We ran DFT (r2SCAN) on the 99Ru Mössbauer resonance in TiRuC in P-62m and found that its Ru Mössbauer isomer shift with respect to ruthenium metal is -0.23 mm/s, its eQV_zz(Ru) is 0.26 mm/s, its principal component of the electric field gradient at the ruthenium site is 3.37 ×10²¹ V/m² and its (Vxx − Vyy)/Vzz at the Ru site is 0.05.

When FeIr4CuGa2 in P4/mmm is calculated with DFT (r2SCAN), the enthalpy of formation is -0.28 eV atom⁻¹.

We ran r2SCAN+rVV10 shifted to the HSE06 gap on AsTeSe in C2/m and found that its n∞ is 4.46, its ε∞ is 19.9, its n at 589 nm is 4.78, its long-wavelength birefringence is 1.806, its 589 nm birefringence is 1.801 and its direct-transition absorption onset at α = 1 × 10⁴ cm⁻¹ is 0.79 eV.

When Bi2CuVO7 in P-1 is calculated with r2SCAN shifted to the HSE06 gap, the calculated optical absorption onset relative to Eg is 0.32 eV, the direct-transition absorption onset at α = 10 × 10⁴ cm⁻¹ is 1.18 eV, the direct absorption coefficient at 589 nm is 9.9 per μm and the ideal solar cell efficiency η (thickness L = 0.5 μm, direct absorption) is 19.5 %.